Computed values

formula & space group & case & method & remark & result \\
\hline
FePtPdNi & No. 160 & - & PET-OMat-S (machine-learned potential) & - & volume 14 Å³ per atom \\
In$_2$Al$_5$Sb$_7$ & No. 119 & Si substituting for Al (site 3 of 3), 1-in-10 replacement & LDA & doubtful: it includes the strain energy of another functional's geometry & ΔE$_{sub}$ 1.4 eV \\
HfPt$_2$O$_6$ & No. 162 & neutral Hf interstitial, 27-atom supercell, referenced to the pure elements & r²SCAN+D3(BJ) & - & formation energy -2.7 eV \\
AgH$_2$SO$_5$ & No. 2 & neutral Ag vacancy (site 2 of 2), 36-atom simulation cell & HSE & doubtful: the cells may be in different spin or electronic states, so their differences needn't come from the stated change & calculated widest band gap in the vicinity of the Fermi level 4.226 eV \\
Hf3N4 & C2/m & (001) surface, 5.4 Å film & HSEsol & - & electron affinity (EA) 2.8 eV \\
ZrAuGa$_2$ & No. 123 & Li substituting for Ga, 1-in-16 replacement & r²SCAN & doubtful & ΔE$_{sub}$ 0.1 eV \\
In$_3$Ga$_2$P$_2$Sb$_3$ & No. 5 & Zn substituting for Ga, 1-in-6 replacement & PET-OMat-S+D3(BJ) (machine-learned potential) & - & ΔE$_{sub}$ 0.4 eV \\
Cu2InAlSSe3 & P1 & neutral Cu-on-Al antisite, 40-atom cell, from the pure elements & HSE & doubtful: it includes the strain energy of another functional's geometry & formation energy 3.2 eV \\
Co$_2$CuAl$_3$ & No. 123 & (110) facet, d$_{slab}$ = 6.0 Å & HSE & doubtful & maximum local spin moment 1.673 μ_B \\
NaCu$_2$H$_2$Se$_2$O$_{10}$ & No. 12 & neutral Cu vacancy, 34-atom simulation cell & r²SCAN & - & net magnetic moment of the simulation cell (spin only) 1 μ_B; maximum local spin moment 0.353 μ_B \\
Sc$_2$Y$_2$As$_2$BiSb & No. 6 & - & HSE & - & volume 25 Å³ per atom \\
Na$_2$ZnGeO$_4$ & No. 7 & neutral Zn-on-Na antisite defect (site 1 of 2), 32-atom supercell, referenced to the pure elements & r²SCAN & - & formation energy 2.5 eV \\
CoPtNi$_2$Al$_4$ & No. 99 & Mn substituting for Co, 1-in-4 replacement & r²SCAN & doubtful & DOS within ~0.4 eV of E$_F$ 0.407 states/eV per atom; spin polarisation in the vicinity of the Fermi level 9.20 %; net magnetic moment of the simulation cell (spin only) 0.750 μ_B; maximum local spin moment 1.102 μ_B \\
MgTeMoO6 & P21212 & sheet, 1 layer & optB88-vdW & doubtful & hole effective mass m$_h$* harmonically averaged over directions 3.075 m₀ \\
potassium permanganate (KMnO4) & Pnma, #62 & (001)-oriented surface, 7.4 Å thick layer & HISS & - & calculated energy band gap 4.1 eV \\
MgCd$_2$S$_3$ & No. 36 & - & HSE & - & volume 25 Å³ per atom \\